Computed values

| Formula | Space group | Theory | Remark | D(E) averaged from about 0.4 eV below to about 0.4 eV above E_F [states/eV per atom] |
|---|---|---|---|---|
| lanthanum palladium antimonide (La2PdSb2) | P6_3mc | mBEEF | doubtful | 0.180 |
| intermetallic TiZn | P4/mmm | rVV10 | - | 1.022 |